DFT results

When Nb8Co4SnSb3 (Cm) is calculated with PBEsol+DMFT, the theoretical band gap E_g is 0.00 eV.

Experimentally, NNbO2Sr (phase not stated) at ambient pressure has a band gap of 1.8 eV. We ran hybrid DFT (HSE06) on NNbO2Sr (#46) (at p = 5 GPa) and found that its theoretical band gap E_g is 2.51 eV.

We ran r²SCAN+rVV10 on ordered ZrS1.25Te0.75 (#6) (fixed Pt4S5Te3 cell) and found that its theoretical band gap E_g is 0.00 eV.

Measurements on UPt2Si2 (P4/nmm) find a band gap of 0 eV (CaBe2Ge2 type, a metal, no gap). We ran hybrid DFT (HSE06) on UPt2Si2 (P4/nmm) and found that its theoretical band gap E_g is 0.00 eV.